{"formula": "Nb3TeCl7", "sg": "P-3m1, trigonal", "case": "two-dimensional crystal, 2L", "xc": "r2SCAN+D3(BJ)", "calculated energy gap [eV]": 0.9}
{"formula": "Si2PN", "sg": "P2/m, monoclinic", "xc": "vdW-DF2", "remark": "doubtful: the gap is so narrow that the bands may be crossed or inverted", "calculated energy gap [eV]": 0.1}
{"formula": "PdCa2H4 (100) surface", "sg": "I4/mmm, tetragonal", "case": "film thickness 3.5 Å", "xc": "HSEsol", "calculated energy gap [eV]": 1.8}
{"formula": "SrAgAl2Si", "sg": "Imm2", "case": "(010) surface, 8.8 Å film", "xc": "v2-sregTM", "calculated energy gap [eV]": 0.0}
{"formula": "AcFBrI", "sg": "R3m", "case": "sheet, 1 layer", "xc": "HSEsol", "calculated energy gap [eV]": 4.6}
{"formula": "PdIrSi2 (010) surface", "sg": "Pmc21, orthorhombic", "case": "film thickness 6.1 Å", "xc": "optB88-vdW", "calculated energy gap [eV]": 0.0}
{"formula": "InCdAgSe3", "sg": "Cm, monoclinic", "xc": "HSE06", "calculated energy gap [eV]": 0.7}
{"formula": "AgMgSr (100) surface", "sg": "P4/nmm, tetragonal", "case": "film thickness 9.1 Å", "xc": "HSE06", "calculated energy gap [eV]": 0.0}